Formula  Case  Method  Electron affinity (EA) [eV]
B2NSb  sheet, +1.5% biaxial strain in its plane  PBE0@PBE  3.68
Sb2S3  atomically thin sheet, uniaxial ε = +0.8% along the shortest lattice translation  r2SCAN meta-GGA  4.15
Sn2SeTe  atomically thin sheet, strained +1% along both in-plane axes  DFT (PBEsol)  3.58
PbFCl  atomically thin sheet  DFT-LDA  3.98